PBEsol ΔSCF on r2SCAN+rVV10 geometries predicts that an F atom (bonded to W, and to Zn of the surface) of intact adsorbed WF6 on bare amorphous InGaZnO$_4$ substrate (θ = 0.86 nm⁻²) (remark: not checked against measurements; one small patch, and a learned potential made the glass; partly dissociated, with a bond stretched by over 18%; a bond of the surface opens) has an E$_B$(F 1s) − E$_B$(F 1s, F bonded to W in WF$_6$ gas) of -2.17 eV.
RPBE at r2SCAN's lattice predicts that the N–vacancy complex ($\mathrm{N_{C}}$–$\mathrm{V_{C}}$) in 4H-silicon carbide (4H polytype, charge state 0, point group Cs) has a ⟨d(N–Si)⟩ over 3 Si neighbors of the defect N of 1.814 Å.
ωB97M-V/SMD//B3LYP-D4 gives Si-N bond scission by aqueous HCl in SiF$_3$-NHSiH$_3$ (a model cluster for Si3N4) (reactants plus 3 explicit H2O, preformed etchant complex conc. 1 M, associative mechanism, alt. to lowest path found) (remark: this method missed its lab check; ωB97M-V's Si-N barriers are far below those from measured etch rates) a Gibbs free energy barrier at 25 °C (largest rise from the reactants or any preceding minimum) of 63.8 kJ/mol.
DD-PBE0 on HSE06 geometries predicts that the vacancy–vacancy complex ($\mathrm{V_{O}}$–$\mathrm{V_{O}}$) in C-type yttrium oxide (charge -1, spin 1/2, about C2 symmetry, nucleus: Y with 4 O at 2.31 to 2.34 Å, with the most spin) (remark: hardly checked against measurements for such a metal; the orbital term is left out, and may be large; the isotropic part lacks core polarization) has an isotropic HFCC of ⁸⁹Y of -21.0 MHz and an anisotropic ⁸⁹Y hyperfine parameter b (A∥ = a + 2b) of -4.30 MHz.
r2SCAN+rVV10 predicts that the reaction C-H* + SiMe3(NMe2) → C-SiMe3* + HNMe2 (ligand exchange on a hydrogen-ended surface) on diamond(111), with one H on each top C atom (A = 0.88 nm² per surface cell) has a Si–C distance for the bond formed in the reaction, in the product of 2.06 Å.
optB88-vdW//rev-vdW-DF2 gives NH(ads) → H(ads) + N(ads) on Ru(0001) at 5.9 nm⁻² NH precoverage (in-plane cell area 1.02 nm²) (remark: the same calculation in rev-vdW-DF2 missed its lab check on clean surfaces' barriers) a reaction barrier measured from the adsorbed reactant of 1.26 eV, a reverse E$_a$ relative to isolated adsorbed products of 1.32 eV and a ΔΔE_TS (covered − clean, each vs. gas phase) of 0.60 eV.
DFT-LDA predicts that polar orthorhombic HfO$_2$ (space group 29) with cation-site Ba at 3.12% and compensating O vacancies on 1.56% of the O sublattice ((111) thin film under 0% biaxial strain, one quasirandom Hf$_{31}$BaO$_{63}$ supercell) (remark: not checked against measurements) has a lattice parameter a of 5.202 Å, a cell length b of 4.980 Å and a unit-cell edge c of 5.019 Å.
LAK + Landauer transport predicts that Mo segregated at the fcc Ir Σ5 (310)[001] symmetric tilt GB (substitutional at Ir site, 1.07 solute atoms/nm²) (remark: the same calculation in r2SCAN missed its lab check on pure metals' clean boundaries; may not be converged) has an additional specific resistance due to the solute of 0.043 fΩ m², an AR of 0.863 fΩ m², an average electron reflection coefficient of 63.5 % and a specific Landauer conductance (per unit area) of 0.7356 ×10¹⁵ S/m².